DFT results

Q: What does revPBE+D3(BJ) give for PbCdI4 (P3m1, trigonal) (+2.4% biaxial strain in the (0001) plane)?
A: The E(ε) − E(0) is 4.683 meV per atom and the ⟨σ∥⟩ (tension positive) is 0.824 GPa.

Task: estimate the CHGNet 0.3.0 (machine-learned potential) result for CdZnSe2 (P3m1, trigonal) (+1.5% shear strain between [1-100] and [0001]).
Answer: E(ε) − E(0) -0.027 meV per atom and σ_shear 0.006 GPa

Q: What does GFN1-xTB (tight binding) give for Si5C4Ge (Cm, monoclinic) (+4.5% shear strain between [100] and [010])?
A: The E(ε) − E(0) is 6.165 meV per atom and the σ_shear is 3.292 GPa.

Q: What does PBE+D3 give for SnSiO4 (Cmmm) (-0.8% uniaxial strain along [100])?
A: The E(ε) − E(0) is 0.780 meV per atom and the uniaxial stress (+ tensile, − compressive) is -3.033 GPa.